Crystal & System & Functional & Remark & Solution energy (taking up monoclinic TaON and giving off monoclinic HfO2) [eV per Ta] & Change on doping in the vacuum-level step (face with the higher vacuum level before doping minus face with the lower vacuum level before doping) [eV] \\
\hline
a free-standing (001) film of 6 cation layers cut from monoclinic (P21/c) Hf0.5Zr0.5O2 & Hf and Zr in alternate planes, 2×1 cell, bare, doped with 1 Ta for Hf and 1 N for O per 53 Å² cell, dopants in the second cation layer at the face with the lower vacuum level before doping & LDA on r2SCAN+rVV10 geometries & not checked against measurements & 0.476 & 0.20 \\